Calculated properties

formula, case, method, remark, result
BPSG dielectric containing three boron and two phosphorus atoms per 14 silicon atoms (represented by Si28B6P4O75), "reaction P=O + H2 → P(H)-OH of one molecule with one P=O bond, at one 1.46 Å bond picked for a low transition state, with the attacked P bonded to O at 1.46, O at 1.56, O at 1.57 and O at 1.58 Å, and the double bond's O to 1 P", PBE0-D3(BJ) on r2SCAN+rVV10 geometries, "barely checked against measurements; the glass is a bond-switching model; other bonds change too; probably about 0.2 eV too low, to judge by coupled cluster on molecules; the highest of 2 saddles", ΔE‡ (relative to the separated gas molecule and glass) 1.41 eV; ΔE‡ relative to the molecule's lowest minimum beside the bond 1.23 eV
glassy Si2N2O, "reaction Si-O + CH3OH → Si-OCH3 + H-O of one molecule with one Si-O bond, attack on Si bonded to 1 O and 3 N, cleaving one typical 1.64 Å bond to O that bridges 2 Si at 128°", r2SCAN+rVV10, "barely checked against measurements; a learned potential made the glass; probably about 0.2 eV too low, to judge by coupled cluster on molecules; the attacked bond doesn't fully break", ΔE‡ (relative to the separated gas molecule and glass) 3.33 eV